Calculated properties

## Ga5PtSc3 (P-62m)
MS-B86bl results
density of states within about 0.2 eV of the Fermi level: 0.241 states/eV per atom

## AuZn5 (P-62m)
WC results
density of states within about 0.2 eV of the Fermi level: 0.156 states/eV per atom

## MoW4Ta2 (R-3m)
WC results
density of states within about 0.2 eV of the Fermi level: 0.398 states/eV per atom

## AuCaAs (I4_1md)
PBEsol results
density of states within about 0.2 eV of the Fermi level: 0.327 states/eV per atom
energy relative to the P63mc structure: 75.38 meV/atom

## Zr2Cu (C2/m), pressure: 5 GPa
r2SCAN results
density of states within about 0.2 eV of the Fermi level: 0.906 states/eV per atom

## BaAgOH (P4/nmm)
PBEsol results
density of states within about 0.2 eV of the Fermi level: 0.115 states/eV per atom

## TiRu2Ge (Fm-3m), +1.8% shear strain between [110] and [001]
optB88-vdW results
density of states within about 0.2 eV of the Fermi level: 0.064 states/eV per atom
energy relative to the unstrained cell: 1.486 meV/atom
shear stress: 1.883 GPa

## Nb2Zn (I4/mcm)
HISS results
density of states within about 0.2 eV of the Fermi level: 0.541 states/eV per atom

## Ti3Si (Pm-3n)
LDA results
density of states within about 0.2 eV of the Fermi level: 1.433 states/eV per atom

## NiVCaAs2 (I-4m2), keeping the SrVNiAs2 lattice
N12 results
density of states within about 0.2 eV of the Fermi level: 0.632 states/eV per atom
spin polarisation near the Fermi level: 51.33 %
largest spin moment on one atom: 0.843 μB

## Au2InSn (Pm)
HSE06 results
density of states within about 0.2 eV of the Fermi level: 0.289 states/eV per atom
mean Fermi velocity: 11.78 10⁵ m/s

## ScCdGa (P-6m2), on the lattice of ScAgGa
HSE06 results
density of states within about 0.2 eV of the Fermi level: 0.461 states/eV per atom
mean Fermi velocity: 6.423 10⁵ m/s

## ordered BaSn0.5Ge0.5 (Amm2)
r2SCAN results
density of states within about 0.2 eV of the Fermi level: 0.303 states/eV per atom
mean Fermi velocity: 3.121 10⁵ m/s
Drude plasma energy (mean over directions): 1.634 eV
resistivity times mean free path, ρλ (mean over directions): 85.21 10⁻¹⁶ Ω m²

## AuRbCsF6 (Cm), under biaxial strain of +3% in the (010) plane, other dimensions fixed
r2SCAN results
remark: doubtful: the average over energy may be far from the value at the Fermi level itself, and can even change the other way
density of states within about 0.2 eV of the Fermi level: 0.603 states/eV per atom

## CuCo7 (Fm-3m)
PBEsol results
density of states within about 0.2 eV of the Fermi level: 1.149 states/eV per atom
spin polarisation near the Fermi level: -72.37 %
largest spin moment on one atom: 1.646 μB

## TiRuHfSi2 (I-4m2)
PBEsol+SOC results
density of states within about 0.2 eV of the Fermi level: 0.563 states/eV per atom

## ordered Ta0.25Nb0.75Mo (Pmm2)
r2SCAN+D3(BJ)-ATM results
density of states within about 0.2 eV of the Fermi level: 0.948 states/eV per atom

## Ti3TeSe5 (P31m)
vdW-DF3-opt1 results
density of states within about 0.2 eV of the Fermi level: 0.363 states/eV per atom

## Cu2Pt3La (P6/mmm)
optB88-vdW results
density of states within about 0.2 eV of the Fermi level: 0.459 states/eV per atom

## Ru2Nb2CN3 (P2/m)
PBEsol results
density of states within about 0.2 eV of the Fermi level: 0.423 states/eV per atom
shear modulus (Hill average): 123.6 GPa
Young's modulus (Hill average): 328.5 GPa
Poisson's ratio (Hill average): 0.329
longitudinal speed of sound in a polycrystal: 7.324 km/s
transverse speed of sound in a polycrystal: 3.696 km/s

## PbZn2YMg (I-4m2)
SCAN results
density of states within about 0.2 eV of the Fermi level: 0.232 states/eV per atom

## diplatinum silicide (Pt2Si) (I4/mmm), shear strain of +1.8% between the [110] and [001] directions
HISS results
density of states within about 0.2 eV of the Fermi level: 0.194 states/eV per atom
mean Fermi velocity: 13.04 10⁵ m/s
energy relative to the unstrained cell: 1.121 meV/atom
shear stress: 1.324 GPa

## CuIr2 (I4/mmm)
WC results
density of states within about 0.2 eV of the Fermi level: 0.978 states/eV per atom
mean Fermi velocity: 3.720 10⁵ m/s

## CuNiRh (P4mm)
vdW-DF-cx results
density of states within about 0.2 eV of the Fermi level: 1.389 states/eV per atom
spin polarisation near the Fermi level: -21.67 %
largest spin moment on one atom: 0.605 μB

## Sn5GeSi3C (Cm)
SG4 results
density of states within about 0.2 eV of the Fermi level: 0.070 states/eV per atom

## Al4N3As (R-3m)
SOGGA results
density of states within about 0.2 eV of the Fermi level: 0.145 states/eV per atom

## RuNi (P4/mmm)
PBEsol results
density of states within about 0.2 eV of the Fermi level: 1.309 states/eV per atom
mean Fermi velocity: 3.850 10⁵ m/s

## IrCu2Al3 (P-3m1)
BLYP results
density of states within about 0.2 eV of the Fermi level: 0.280 states/eV per atom

## In4BAs5 (R3m)
PBEsol results
density of states within about 0.2 eV of the Fermi level: 0.055 states/eV per atom

## CuInY (I4mm)
r2SCAN results
density of states within about 0.2 eV of the Fermi level: 0.565 states/eV per atom
mean Fermi velocity: 5.349 10⁵ m/s
Drude plasma energy (mean over directions): 5.151 eV
Drude plasma energy (in the basal plane): 5.346 eV
Drude plasma energy (along c): 4.736 eV
resistivity times mean free path, ρλ (mean over directions): 13.17 10⁻¹⁶ Ω m²

## ZnRh3Ag2 (P4/mmm)
r2SCAN+SOC results
density of states within about 0.2 eV of the Fermi level: 1.110 states/eV per atom
largest spin moment on one atom: 0.956 μB
largest orbital moment on one atom, in size: 0.100 μB

## PtNb (Amm2), [001] axis strained uniaxially by +0.5%
PBEsol results
density of states within about 0.2 eV of the Fermi level: 1.110 states/eV per atom
energy relative to the unstrained cell: 0.344 meV/atom
uniaxial stress, positive in tension: 0.902 GPa